First-principles data

compound; case; theory; remark; ⁶⁷Zn NQCC (C_Q) [MHz]
non-crystalline In-Zn oxide of metal composition In:Zn = 1:2; "Zn atom (bonded to 4 O; 2.24 Å from the defect) at an O vacancy (charge +2; the missing O was bonded to 1 In and 3 Zn; nearest metals Zn at 1.6 Å, Zn at 2.2 Å, Zn at 2.2 Å, In at 3.2 Å and In at 3.3 Å)"; LAK on r2SCAN geometries; "such values missed their lab check; a learned potential made the glass; includes a lasting rearrangement of the glass"; 27.6
amorphous Ga-Zn oxide (Ga:Zn = 1:1); "Zn atom (bonded to 4 O; 3.92 Å from the defect) at an O vacancy (charge +2; the missing O was bonded to 1 Ga and 3 Zn; nearest metals Ga at 2.1 Å, Zn at 2.2 Å, Zn at 2.3 Å, Zn at 2.4 Å and Zn at 3.7 Å)"; HSE06 on r2SCAN geometries; "such values missed their lab check; a learned potential made the glass"; -10.6
non-crystalline Ga-Zn oxide of metal composition Ga:Zn = 1:5; "Zn atom (bonded to 4 O; 3.00 Å from the defect) at an O vacancy with one H 2.1 Å away (charge -1; as H on metal; the missing O was bonded to 1 Ga and 2 Zn; the metals nearest to the vacant site are Ga at 1.4 Å, Zn at 1.7 Å, Zn at 1.7 Å, Zn at 2.9 Å and Ga at 3.2 Å)"; HSE06 on r2SCAN geometries; "such values missed their lab check; a learned potential made the glass; metals trap two of the electrons, and in HSE06 such forms are almost never as stable as charge +1; the sign means little, as η is near 1"; 20.4
amorphous phase of In-Ga-Zn-O with 1:3:6 cation stoichiometry; Zn atom (bonded to 4 O at 1.92 to 2.10 Å), defect-free, melt-quenched sample 8; r2SCAN with semicore states; "such values missed their lab check; a learned potential made the glass"; 21.7